DFT results

Task: estimate the r2SCAN+rVV10 result for La4Sb3Te (Pmmm).
Answer: shear modulus 33 GPa and Young's modulus 84 GPa

Task: estimate the r²SCAN result for Mn2Fe5O2N6 (R3m).
Answer: shear modulus 51 GPa and Young's modulus 132 GPa

Task: estimate the r2SCAN+D4 result for W2MoS6 (Cmcm).
Answer: shear modulus 40 GPa and Young's modulus 97 GPa

Q: What does r²SCAN give for LaLuO2 (R-3m)?
A: The shear modulus is 96 GPa and the Young's modulus is 232 GPa.

Q: What does r2SCAN+U give for HfMo2O8 (P-31c)?
A: The shear modulus is 19 GPa and the Young's modulus is 44 GPa.

Q: What does r²SCAN give for BaLa4Dy4Ru6 (P4/mmm)?
A: The shear modulus is 10 GPa and the Young's modulus is 27 GPa.

Task: estimate the r²SCAN result for Ca3(BO3)P (P63/mmc).
Answer: shear modulus 49 GPa and Young's modulus 119 GPa

Task: estimate the r2SCAN+U+rVV10 result for CoSc2HfO6 (Ibca).
Answer: shear modulus 72 GPa and Young's modulus 192 GPa

Q: What does r²SCAN give for KZr2V3O12 (R-3c)?
A: The shear modulus is 36 GPa and the Young's modulus is 94 GPa.

Task: estimate the r²SCAN result for Ta2WAu (P4/mmm).
Answer: shear modulus 75 GPa and Young's modulus 203 GPa

Task: estimate the r²SCAN result for LiScHf4Zr15O39 (P1).
Answer: shear modulus 92 GPa and Young's modulus 239 GPa

Task: estimate the r²SCAN result for TlAgMgCdSe4 (I-4).
Answer: shear modulus 14 GPa and Young's modulus 39 GPa